First-principles data

| Formula | System | Functional | Remark | Thermodynamically stable charge state with E_F at the valence band maximum of amorphous InGaZnO4 [e] | Equilibrium charge state at E_F = E_C in a-InGaZnO4 [e] |
|---|---|---|---|---|---|
| near-interface N_O plus H in an a-SiO2/a-InGaZnO4 stack | 3.0 Å into the amorphous InGaZnO4 from interface 1 | HSE06 hybrid DFT | one site in one model; shallow levels aren't counted; the passivant doesn't stay bonded at the defect; includes a wider rearrangement of the stack; a more oxidized form may be more stable | 6 | 0.00 |